Computed values

Within r2SCAN ΔSCF on r2SCAN+rVV10 geometries, a C atom (in CH3; bonded to 3 H, and to 3 W of the surface) of the adsorbed product of the step SiMe3* → SiMe2* + Me* (earlier: SiMe3(NMe2) dissociates at its bond to NMe2) on bare W(110) (coverage 0.88 per nm²) (remark: its lab check passed, but had no case like this; the product may have lower forms) is found to have a C 1s core-level binding energy relative to EF (calibrated against one experimental peak) of 284.54 eV.
Within CCSD(T)//ωB97X-D3(BJ), the gas-phase dissociative ionization e⁻ + CF2=CFCH=CH2 → CH2CCFCF2 + H⁺ + 2 e⁻ (parent molecule: 1,1,2-trifluoro-1,3-butadiene) is found to have a 0 K thermochemical limit for the reaction of 18.15 eV.